Simulation summary

Crystal & Symmetry & System & Functional & Maximum first-shell bond length around silicon [Å] & Mean transverse strain ε_trans [%] \\
\hline
ordered Mo5Ge1.5Si1.5 & Fmm2 & ε_[100] = -2.4%, uniaxial & PBE & 2.772 & 0.618 \\